α-cristobalite SiO2(101) with 4.9 single silanols per nm², after adding 2.5 HCl per nm², one impact of a neutral 25 eV Ar atom, incident along the normal, on a line that passes 1.64 Å from O 0.3 Å below the top and 1.97 Å from H at the top, slab at 0 K, depths below the host's highest atom, negative above it
functional: r2SCAN molecular dynamics
remark: one trajectory, not a mean
projectile depth d(t = 37 fs): -0.09 Å
projectile depth d(t = 43.5 fs): 0.52 Å
projectile depth d(t = 54.8 fs): 1.31 Å
projectile depth d(t = 90.8 fs): 1.36 Å
projectile depth d(t = 165.8 fs): 0.40 Å
projectile depth d(t = 285.8 fs): -0.87 Å

hydroxylated monoclinic HfO2(-111), with 2.3 terminal OH and 2.3 bridging OH per nm², after adding 3.1 HF per nm², one impact of a neutral 25 eV Ar atom, incident along the normal, aimed at a point 0.1 Å from the highest Hf atom, on a line that passes 0.69 Å from F 0.3 Å above the top and 0.10 Å from Hf 1.6 Å below the top, slab at 0 K, depths below the host's highest atom, negative above it
functional: r2SCAN molecular dynamics
remark: one trajectory, not a mean
projectile depth d(t = 1.2 fs): -3.51 Å
projectile depth d(t = 7.1 fs): -2.86 Å
projectile depth d(t = 13 fs): -2.22 Å
projectile depth d(t = 20.4 fs): -1.51 Å
projectile depth d(t = 29.8 fs): -0.93 Å
projectile depth d(t = 42 fs): -0.39 Å

pristine (100) facet of TiN, one impact of a neutral 5 eV O atom, incident along the normal, on a line that passes 1.08 Å from N at the top and 1.12 Å from Ti 0.2 Å below the top, slab at 0 K, depths below the host's highest atom, negative above it
functional: r2SCAN molecular dynamics
remark: one trajectory, not a mean
projectile depth d(t = 44.6 fs): -1.25 Å
projectile depth d(t = 54.7 fs): -1.63 Å
projectile depth d(t = 81 fs): -1.94 Å
projectile depth d(t = 175.3 fs): -2.61 Å
projectile depth d(t = 263.5 fs): -1.97 Å
projectile depth d(t = 306 fs): -1.80 Å

pristine (100) facet of MgO, one impact of a neutral 50 eV Ar atom, incident along the normal, aimed at a point 0.1 Å from the highest atom, which is O, on a line that passes 0.09 Å from O at the top and 0.10 Å from Mg 2.1 Å below the top, slab at 0 K, depths below the host's highest atom, negative above it
functional: r2SCAN molecular dynamics
remark: one trajectory, not a mean
projectile depth d(t = 0.8 fs): -3.52 Å
projectile depth d(t = 5 fs): -2.87 Å
projectile depth d(t = 9.2 fs): -2.22 Å
projectile depth d(t = 13.5 fs): -1.58 Å
projectile depth d(t = 18.6 fs): -0.94 Å
projectile depth d(t = 27.3 fs): -0.28 Å